DFT results

optB88-vdW//rev-vdW-DF2 gives the Al(CH3)2Cl* fragmentation step giving Al(CH3)Cl* + CH3* on an Rh(100) slab (remark: the same calculation in rev-vdW-DF2 missed its lab check; it probably has a faster way to split; the saddle is mainly another motion than the bond's breaking; the top lies below the separated reactants or products) an activation barrier from the adsorbed reactant of -0.01 eV and an energy of the transition state relative to the gas-phase reactant of -2.16 eV.